{"formula": "GaMoO3", "sg": "C2/c, #15", "xc": "r2SCAN+U", "single-crystal elastic constant C44 [GPa]": 39.5, "single-crystal elastic constant C55 [GPa]": 35.5, "single-crystal elastic constant C66 [GPa]": 73.4, "single-crystal elastic constant C15 [GPa]": 9.5, "single-crystal elastic constant C25 [GPa]": -7.8, "single-crystal elastic constant C35 [GPa]": 3.6}
{"formula": "Co3AuN", "sg": "Pm-3m, #221", "xc": "DFT-r2SCAN", "single-crystal elastic constant C11 [GPa]": 356, "single-crystal elastic constant C12 [GPa]": 140, "single-crystal elastic constant C44 [GPa]": 84.5}
{"formula": "MnCrTeO6", "sg": "C2/c, #15", "xc": "r2SCAN+U", "single-crystal elastic constant C11 [GPa]": 317, "single-crystal elastic constant C12 [GPa]": 128, "single-crystal elastic constant C13 [GPa]": 76.6, "single-crystal elastic constant C22 [GPa]": 315, "single-crystal elastic constant C23 [GPa]": 90.2, "single-crystal elastic constant C33 [GPa]": 186}
{"formula": "ScIr7", "sg": "Fm-3m", "xc": "DFT-r2SCAN", "single-crystal elastic constant C11 [GPa]": 526, "single-crystal elastic constant C12 [GPa]": 221, "single-crystal elastic constant C44 [GPa]": 241}
{"formula": "Ca6Bi3As", "sg": "P2_1/c, #14", "xc": "r2SCAN+rVV10", "single-crystal elastic constant C11 [GPa]": 53.3, "single-crystal elastic constant C12 [GPa]": 28.9, "single-crystal elastic constant C13 [GPa]": 19.4, "single-crystal elastic constant C22 [GPa]": 69.6, "single-crystal elastic constant C23 [GPa]": 23.3, "single-crystal elastic constant C33 [GPa]": 44.9}
{"formula": "BaRhPd2Ga4", "sg": "R-3m, #166", "xc": "DFT-r2SCAN", "single-crystal elastic constant C11 [GPa]": 160, "single-crystal elastic constant C12 [GPa]": 73.5, "single-crystal elastic constant C13 [GPa]": 47.1, "single-crystal elastic constant C33 [GPa]": 110, "single-crystal elastic constant C44 [GPa]": 37.1, "single-crystal elastic constant C14 [GPa]": -22.3}
{"formula": "TiNb2Ru5B2", "sg": "P4/mbm, #127", "xc": "DFT-r2SCAN", "single-crystal elastic constant C11 [GPa]": 478, "single-crystal elastic constant C12 [GPa]": 198, "single-crystal elastic constant C13 [GPa]": 160, "single-crystal elastic constant C33 [GPa]": 522, "single-crystal elastic constant C44 [GPa]": 151, "single-crystal elastic constant C66 [GPa]": 169}
{"formula": "LaNiO2(O2)", "sg": "P-1, #2", "xc": "r2SCAN+U", "single-crystal elastic constant C45 [GPa]": -21.0, "single-crystal elastic constant C46 [GPa]": 5.6, "single-crystal elastic constant C56 [GPa]": -7.7}
{"formula": "SrCuInS3", "sg": "P2_1/m, #11", "xc": "DFT-r2SCAN", "single-crystal elastic constant C11 [GPa]": 77.2, "single-crystal elastic constant C12 [GPa]": 34.0, "single-crystal elastic constant C13 [GPa]": 45.2, "single-crystal elastic constant C22 [GPa]": 117, "single-crystal elastic constant C23 [GPa]": 35.9, "single-crystal elastic constant C33 [GPa]": 109}
{"formula": "Sc2SeS", "sg": "P6_3/mmc, #194", "xc": "DFT-r2SCAN", "single-crystal elastic constant C11 [GPa]": 155, "single-crystal elastic constant C12 [GPa]": 65.7, "single-crystal elastic constant C13 [GPa]": 68.2, "single-crystal elastic constant C33 [GPa]": 177, "single-crystal elastic constant C44 [GPa]": 82.5}
{"formula": "Sr2Ir2GaSn3", "sg": "Cm, #8", "xc": "DFT-r2SCAN", "single-crystal elastic constant C44 [GPa]": 66.4, "single-crystal elastic constant C55 [GPa]": 33.4, "single-crystal elastic constant C66 [GPa]": 27.4, "single-crystal elastic constant C15 [GPa]": -3.2, "single-crystal elastic constant C25 [GPa]": -0.9, "single-crystal elastic constant C35 [GPa]": -0.4}
{"formula": "Fe4AgAl5", "sg": "P4/mmm, #123", "xc": "DFT-r2SCAN", "single-crystal elastic constant C11 [GPa]": 183, "single-crystal elastic constant C12 [GPa]": 76.8, "single-crystal elastic constant C13 [GPa]": 87.0, "single-crystal elastic constant C33 [GPa]": 187, "single-crystal elastic constant C44 [GPa]": 101, "single-crystal elastic constant C66 [GPa]": 133}